Simulation summary

Bi adatom at a close-packed Mo(110) step by r2SCAN+rVV10 (remark: this method missed its lab check on barriers; the slab's magnetism may be an artefact) → terrace migration energy for hopping, upper terrace 0.541 eV, diffusion barrier for hopping along the lower step edge 0.441 eV, activation energy for hopping down over the step edge, starting at the upper edge 0.816 eV, step-edge (Ehrlich–Schwoebel) barrier for interlayer hopping, descent saddle minus terrace saddle 0.556 eV, Eex for descent of the step (from the upper edge) 1.054 eV, Schwoebel barrier for exchange at the step edge (descent saddle less terrace saddle) 0.794 eV
a-InGaZnO4 model prepared by cooling at 270 K/ps, O atom (bonded to 1 Ga and 2 Zn; 3.00 Å from the defect) at an O vacancy with one H 2.1 Å away (charge -1; as H on metal; the missing O was bonded to 1 Ga and 3 Zn; the metals nearest to the vacant site are Ga at 1.7 Å, Zn at 1.8 Å, Zn at 2.0 Å, Zn at 2.6 Å and Zn at 2.7 Å) by r²SCAN (remark: not checked against measurements; a learned potential made the glass; it may ionize in a larger cell; metals trap two of the electrons, and in HSE06 such forms are almost never as stable as charge +1; includes a lasting rearrangement of the glass; without the cell's charged background, about 0.2 eV higher per unit of positive charge; with the core hole its sign may differ) → initial-state O 1s core-level binding energy shift relative to the O average in the defect-free film -0.46 eV, initial-state O 1s core-level binding energy shift relative to the same atom in the defect-free structure 0.06 eV
hydroxylated monoclinic HfO2(-111) with terminal and bridging OH densities of 2.3 and 2.3 nm⁻² respectively, band of the antisymmetric deformation of CH3 bonded to C (2 modes per cell) at the reacting site after the step O-H* + Ru(EtCp)(dmpd) → O-Ru(EtCp)* + Hdmpd (dmpd = 2,4-dimethylpentadienyl), in-plane cell area of 1.3 nm² by r2SCAN+rVV10 (remark: not checked against measurements; the product may have lower forms) → infrared intensity per cell for polarization perpendicular to the surface 4.2 km/mol
GaN(0001), with three Cl for every four top Ga atoms, ligand transfer Cl* + HCOOH → HCOO* + HCl, which hands HCOO to a top Ga atom (originally bonded to 3 N and 2 Cl), 1.05 nm² cell by HSE06-D3(BJ)//r2SCAN+rVV10 (remark: not checked against measurements; includes a rearrangement after desorption; other bonds change too; the polar slab has an unscreened field; the product has a lower form) → E_des of the gaseous product 0.05 eV
amorphous Ga-Zn oxide (Ga:Zn = 1:2), Ga atom (bonded to 4 O; 3.67 Å from the defect) at an O vacancy holding one H (charge -1; as H on metal; the missing O was bonded to 3 Ga; nearest metals Ga at 1.5 Å, Ga at 1.9 Å, Ga at 2.0 Å, Zn at 2.5 Å and Zn at 3.4 Å) by r²SCAN (remark: not checked against measurements; a learned potential made the glass; it may ionize in a larger cell; metals trap two of the electrons, and in HSE06 such forms are almost never as stable as charge +1; without the cell's charged background, about 0.2 eV higher per unit of positive charge; with the core hole its sign may differ) → initial-state Ga 1s core-level binding energy shift relative to the Ga average in the defect-free film -0.35 eV, initial-state Ga 1s core-level binding energy shift relative to the same atom in the defect-free structure -0.28 eV
solid Cr(C7H8)(C7H5N) (C7H8 has SMILES Cc1ccccc1, C7H5N has SMILES N#Cc1ccccc1), 8-formula-unit primitive cell of the Pbca molecular solid by PBE0-D4//rev-vdW-DF2 (remark: the same calculation in rev-vdW-DF2 missed its lab check on differences between like compounds) → energy of sublimation in the static-lattice approximation 100.9 kJ/mol, enthalpy change on sublimation at 298 K 95.3 kJ/mol, D4 term of the sublimation energy excluding zero-point and thermal effects 101.7 kJ/mol
beta-Ga2O3, Mg_{Ga}-Ga_{i} pair, +1 charge state, spin-1/2, at the Ga site with 6 O neighbors at an average distance of 2.00 Å, near-C1 symmetry by r2SCAN on HSE06 geometries (remark: this charge is never the stable one) → integrated spin density summed over all Ga sites 0.50 electrons, integrated spin density summed over all Mg sites 0.00 electrons, integrated spin density summed over all O sites 0.50 electrons
the reaction Si2H6* → 2 SiH3* on Rh(211) precovered with 1.7 hfac per nm², 1.78 nm² cell, hfac: hexafluoroacetylacetonate by rev-vdW-DF2 (remark: not checked against measurements; an adsorbed state may be short-lived; only a state on top of the layer, and a chemisorbed one may have been missed; it may split as it lands; the layer has a lower arrangement that the search missed; the search may have missed a lower arrangement of the layer) → ΔrE for separately adsorbed species -4.65 eV
MoO2Br2 adsorbed on Si-terminated Mo3Si(110) precovered with 8.9 Si per nm², 1.35 nm² cell by optB88-vdW//rev-vdW-DF2 (remark: the same calculation in rev-vdW-DF2 missed its lab check on clean surfaces) → adsorption energy E_ads (negative = bound) -2.73 eV
gas-phase abstraction Cu(P(CH3)3)Cp + O → Cu(P(CH2)(CH3)2)Cp + OH by r2SCAN-D4//ωB97X-D3(BJ) (remark: the same calculation in ωB97M-V missed its lab check on transition metals' reaction enthalpies) → ΔHr(T = 298 K) -39.2 kJ/mol
heavily doped AlAs (F-43m) with 1.56% substitution of Al by C ([C] = 3.4×10²⁰ cm⁻³), periodically doped with neutral impurities, r2SCAN cell parameters from before doping, excluding SOC by TASK on r2SCAN geometries (remark: not checked against measurements) → calculated average energy above Ev of the dopant-induced gap band in the majority-spin channel 1.41 eV, calculated lowest energy of the dopant-induced majority-spin band in the gap, referenced to the top of the valence band 1.14 eV, calculated upper edge of the majority-spin impurity band in the gap, measured from the valence band maximum 1.48 eV, in-gap impurity band filling (majority spin) 96 %, proportion of the impurity-induced majority-spin gap states residing on carbon 25 %, contribution from the neighbours of C to the impurity band in the band gap (majority spin) 44 %
Ru2Al3 [I4/mmm], La diffusion via vacancies, substituting for Al, as a complex with a vacant Al site by r²SCAN (remark: not checked against measurements) → solute–vacancy binding energy (positive = attractive) 1.71 eV
F-decorated V_O near the interface between amorphous SiO2 and the (-201) face of β-Ga2O3, 1.0 Å into β-Ga2O3 from interface 1 by HSE (remark: one site in one model; not checked against measurements) → passivation reaction energy (negative if exothermic) exchanging atoms with F2 molecules (Fermi level at mid-gap of β-Ga2O3) -4.88 eV, passivation reaction energy (negative if exothermic) from HF, releasing 1/2 H2 (Fermi level at mid-gap of β-Ga2O3) -1.98 eV
reaction [Ru(SO4)2(H2O)4]⁻(aq) ⇌ [Ru(SO4)2(OH)(H2O)3]²⁻(aq) + H⁺(aq), ligand, in any protonation state: sulfate by PBE0-D3(BJ)/SMD//B3LYP-D4 with 12 explicit outer waters (remark: the same calculation in ωB97M-V/SMD missed its lab check; the method's mean absolute error on like measurements is 2.2 log units) → pKa value at 25 °C 5.9
Aurivillius-phase SrBi2Ta2O9 [Cmc2_1], Pt_{Sr} center by r2SCAN with HSE06 band edges → zero-phonon energy for electron capture at a centre of charge +2 2.10 eV, Franck-Condon shift dFC for capture of an electron by a center of charge +2 1.87 eV, classical CC-diagram barrier to nonradiative electron trapping by a defect of charge +2 0.01 eV
single adatom of Cr at a step of type A (square microfacet) on Ru(0001) by transition-state theory on r2SCAN+rVV10 with PBEsol's prefactor (remark: this method missed its lab check on barriers; functionals disagree on its spin; the slab's magnetism may be an artefact; the prefactor is assumed, and may be tenfold off) → rate constant k(25 °C) per path for descent of the step by the exchange mechanism 19 s⁻¹, rate constant k(100 °C) per path for descent of the step by the exchange mechanism 4400 s⁻¹, rate constant k(250 °C) per path for descent of the step by the exchange mechanism 2.1e+06 s⁻¹, rate constant k(400 °C) per path for descent of the step by the exchange mechanism 6.6e+07 s⁻¹
amorphous In-Ga oxide (In:Ga = 1:2), Ga atom (bonded to 4 O at 1.79 to 1.92 Å), defect-free, quenched sample 4 by LAK on r2SCAN geometries (remark: such values missed their lab check; a learned potential made the glass) → ⁷¹Ga quadrupolar coupling constant C_Q -24.2 MHz
added nitrogen atom in amorphous Ti35Al15N50, in one cell, at the most stable site, with nearby atoms Al 1.98, Al 2.01, Ti 2.13, Ti 2.38, Ti 2.46, Ti 2.69, Ti 2.70 Å away by r²SCAN (remark: a learned potential made the glass) → N vibrational frequency (frozen host, lowest of three modes) 265 cm^-1, frequency of the second-lowest of the three nitrogen vibrational modes with the host held fixed 369 cm^-1, ν_max of the three N modes (host fixed) 572 cm^-1
AlH(CH3)2 on the CH3-modified Al3Ti(110) slab (aluminum termination, initial CH3 surface density 8.6 per nm²), in-plane cell area 1.4 nm² by rev-vdW-DF2 (remark: this method missed its lab check on clean surfaces; an adsorbed state may be short-lived; the layer has a lower arrangement that the search missed; the layer is metastable) → adsorption energy E_ads (negative = bound) -0.51 eV
the aqueous cleavage of the Si-H bond of SiH2(NH2)-H (a cluster model of hydrogen-rich nitride or polysilazane) by HF2⁻, 3 further explicit waters, etchant at 1 mol/L, associative path by LC-ωPBE-D3(BJ)/SMD//B3LYP-D4 (remark: this method missed its lab check; probably overstates the barrier, as another protonated group would leave first) → Gibbs free energy barrier at 25 °C (largest rise from the reactants or any preceding minimum) 73.7 kJ/mol, log10 of the pseudo-first-order Eyring rate constant per bond in s⁻¹ at 25 °C and 1 mol/L etchant -0.1
h-BN [P63/mmc], B on N's site next to Mg on B's site, at the measured lattice, charge +3, atom: B with 3 N at 1.47 to 1.55 Å, part of the defect by r²SCAN → net Bader charge on B in the ground state 2.19 e, B Bader charge variation ΔQ with respect to the perfect lattice -0.03 e
MFM capacitor at 0 V (ferroelectric: Pca21 HfO2 (001), both electrodes: Co-terminated CoSi2 (001)), 8 cation planes thick, fluorite-type CoSi2 strained to fit the film, abrupt single-domain model, polarization counted from cubic fluorite, polarized from bottom to top, with one O moved from the film's outermost layer into the electrode at the top interface, one per 52 Å², neutral cell by PBEsol with a finer k-mesh on r2SCAN+rVV10 geometries (remark: the same calculation in r2SCAN+rVV10 missed its lab check; the electrode is strained by up to 5.6%) → E(O moved into electrode) − E(O on its original site) 3.22 eV
defect-free freestanding 1H-MoS2 monolayer with one S atom on it, transition-state structure for through-plane transport by r2SCAN+rVV10 (remark: bonds of the sheet break open; the guest pulls one of the sheet's atoms from its place; changing places with one of the sheet's atoms may be far easier) → highest harmonic normal-mode frequency of the guest with all host atoms fixed 549 cm^-1, harmonic wavenumber ν̃ of the 2nd highest guest mode (rigid membrane) 511 cm^-1, ν̃ of the 3rd highest guest mode (rigid sheet, harmonic, imaginary as negative) -128 cm^-1
H3O⁺-assisted hydrolysis of Si(OH)F2–OSiH3 (a cluster mimicking SiO2) at the Si–O bond in water, cluster-continuum, 1 added explicit waters, etchant at 1 M, addition–elimination via an adduct by DLPNO-CCSD(T)/CBS//B3LYP-D4 plus ωB97M-V/SMD solvation (remark: this method missed its lab check; with so few waters the separated reactants lie too high, so the etchant seems too reactive) → relative Gibbs energy of the post-reaction complex (25 °C, separated reactants as zero) 49.8 kJ/mol
ceria (CeO2), Ti_{i} center by DD-RSH-CAM (remark: a lower state may be missing; less sure for a partly filled d or f shell; r2SCAN misplaces the host's 4f levels; this method missed its lab check) → (+/2+) thermodynamic transition level above the valence band edge 3.35 eV, (+/2+) thermodynamic transition level below the conduction band edge 1.79 eV, (0/+) thermodynamic transition level above the valence band edge 4.08 eV, (0/+) thermodynamic transition level below the conduction band edge 1.06 eV
glassy Ta2O5, reaction Ta-O + HCl → Ta-Cl + H-O of one molecule with one Ta-O bond, at the saddle point for one 2.01 Å bond chosen for a low-lying saddle, Ta under attack bound to 5 O, departing O bound to 3 Ta at 100° and 141° from the bond by r2SCAN+rVV10 (remark: a learned potential made the glass; the attacked bond doesn't fully break) → imaginary frequency (rest of the glass fixed) 158 cm^-1, d(Ta–O) between the attacked and leaving atoms 2.13 angstrom, separation between the Ta under attack and the incoming molecule's Cl 2.81 angstrom, distance of the transferred hydrogen atom from the molecule's chlorine atom 1.44 angstrom, distance of the transferred hydrogen atom from the leaving oxygen atom 1.29 angstrom
bare W(110), band of the skeletal bend at C bonded to Mo and O (mixed with the skeletal bend at Mo bonded to five C and four W; 4 modes per cell) at the reacting site after the step Mo(CO)6 → Mo(CO)5* + CO*, 1.1 nm² cell by r2SCAN+rVV10 (remark: the product may have lower forms) → share of the assigned vibration in the band 38 %
reaction Zr(N(CH3)2)(Cp)* → Zr(Cp)* + N(CH3)2* on Al-terminated D023-ZrAl3(110) by rev-vdW-DF2 (remark: the barrier may be too low, as DFT didn't follow the whole path) → dTS(Zr-N), breaking bond 3.70 angstrom, modulus of the imaginary harmonic frequency of the transition structure on a rigid slab 18 cm^-1, net charge on the adsorbate at the saddle point (Bader partitioning) -0.07 e, change in forward activation energy on including zero-point energy -0.04 eV
hydroxylated (0001) surface of α-Al2O3 at a bridging OH coverage of 15.3 nm⁻², band of the bend of OH bonded to two Al (mixed with the bend of OH bonded to two Al and Hf; the 3rd highest in wavenumber of 3 such; one mode per cell) at the reacting site before the step O-H* + (O)2HfCl2* → (O)3HfCl* + HCl (earlier: HfCl4 binds at O-H and loses Cl as HCl, then the grafted group loses Cl as HCl to another O-H), in-plane cell area of 1.4 nm² by r2SCAN+rVV10 → share of the assigned vibration in the band 50 %
PtAl2 [Fm-3m], Zr_{Al} center, chemical potentials bounded by the elemental phases or spontaneous vacancy formation, competing compounds not considered by PBEsol on r2SCAN geometries (remark: not checked against measurements) → dissolution energy of Zr from bulk Zr (Pt-rich) -0.80 eV, dissolution energy of Zr from bulk Zr (Al-rich) 0.50 eV
gas-phase dissociative ionization e⁻ + SbPhCl2 → SbPhCl⁺ + Cl + 2 e⁻ by CCSD(T)//ωB97X-D3(BJ) (remark: not checked against measurements) → minimum energy thermochemically required for the reaction at 0 K 10.77 eV
reaction Co(iPr-amd)2* → Co(CH3CH(CH3)NC(CH3)NC(CH3)CH3)(iPr-amd)* + H* on Co/Si-terminated CoSi(100) precovered with 14.1 Si per nm², 1.56 nm² cell, iPr-amd: N,N'-diisopropylacetamidinate by rev-vdW-DF2 (remark: this method missed its lab check on clean surfaces' barriers; the surface itself rearranges; DFT didn't follow the whole path; it binds differently on the clean surface) → difference in gas-referenced transition-state energy between the covered and clean surfaces (covered − clean) 2.63 eV